First-principles data

Formula; Case; Method; Remark; Log10 of the net rate per site in s⁻¹, ignoring competing reactions (150 °C); Log10 of the net rate per site in s⁻¹, ignoring competing reactions (250 °C); Log10 of the net rate per site in s⁻¹, ignoring competing reactions (350 °C)
amorphous HfO2 surface bearing 6.7 OH groups per nm²; "reaction [C4H9S]* + HfCpCl3 → Cl* + [C4H9S]Hf(C5H5)Cl2 (HfCpCl3 = trichloro(cyclopentadienyl)hafnium) at a full inhibitor layer of butanethiol (bound by BuSH + OH* → C4H9S* + H2O; 3.3 per nm²), 1.19 nm² supercell, gas pressure 10 Pa"; transition-state theory on optB88-vdW//r2SCAN+rVV10; "not checked against measurements; from a constrained structure, not a true saddle; in the adsorbed product the ligand only bridges to the surface; one patch of a glass that a learned potential made; the constraint may raise the top; the products lie above the transition state; with estimated vibrations"; -1.3; 1.2; 0.8